Computed values

* IrPt2Cu (Pmmm, orthorhombic): r²SCAN average DOS within approximately ±0.2 eV of the Fermi level 1.017 states/eV per atom, Fermi velocity averaged over the Fermi surface 2.990 10⁵ m/s
* ordered InSb0.75As0.25 (P3m1, trigonal): PET-OMat-S (machine-learned potential) ΔHf -0.13 eV per atom
* ordered Mg2.5Cd0.5Pt2Au (I4/mmm, tetragonal), at 5 GPa: HSEsol theoretical band gap 0.00 eV
* NiPdIn4 (P4/mmm, tetragonal): SCAN+rVV10 cell volume per atom 20.2 Å³/atom
* BaSr2O3 (Cmcm): GGA-PBEsol static dielectric constant 18.4
* Zr3IrNi2Zn3 (P-62m, hexagonal): HSE ΔHf -0.48 eV per atom
* Pd3AgCu2 (P-3m1), +3.6% shear strain between [11-20] and [0001]: GGA-PBEsol lowest zone-centre optic mode frequency (negative when imaginary) 45.56 1/cm
* Ca2BiNbO6 (C2/m, monoclinic): HSE theoretical minimum direct band gap 3.133 eV
* CuSn2GaO4 (C2/m), +1% uniaxial strain along [001]: HSE lattice parameter a 11.88 angstrom, b-axis lattice constant 3.234 angstrom, lattice parameter c 6.206 angstrom, crystallographic density Dx 6.221 g/cm3, average nearest-neighbour interatomic distance 1.960 angstrom, shortest Ga nearest-neighbour distance 1.916 angstrom
* CuTlTe2 (I-42d, tetragonal), -1% biaxial strain in the (001) plane: r²SCAN (remark: without LO-TO splitting) highest phonon wavenumber at q = 0 (without LO–TO splitting) 172 1/cm
* Sc3Te2S2 (C2/m): TM average DOS within approximately ±0.4 eV of the Fermi level 0.311 states/eV per atom
* WRuCoPd (Pmmm, orthorhombic): MS-B86bl average DOS within approximately ±0.2 eV of the Fermi level 0.560 states/eV per atom, Fermi velocity averaged over the Fermi surface 4.138 10⁵ m/s, spin polarisation in the vicinity of the Fermi level 13.66 %, maximum atom-resolved spin moment 1.335 μ_B
* GeSe2 (P4_12_12, tetragonal): HSE (remark: without LO-TO splitting) highest phonon wavenumber at q = 0 (without LO–TO splitting) 318 1/cm
* gamma-P3N5, -3% uniaxial strain along [100], other dimensions held: DD-r2SCANH theoretical band gap 4.88 eV [measured: P3N5 (amorphous): optical gap 5.1 eV (film, approximate value)]
* NaCuC2 (P4/mmm, tetragonal), +2% biaxial strain in the (110) plane: r2SCAN+D4 (remark: doubtful) static dielectric constant 6.3
* Sn2GePb5 (Cmm2, orthorhombic), +3% biaxial strain in the (001) plane, other dimensions held: PET-OMAD-S (machine-learned potential) (remark: without LO-TO splitting) highest phonon wavenumber at q = 0 (without LO–TO splitting) 167 1/cm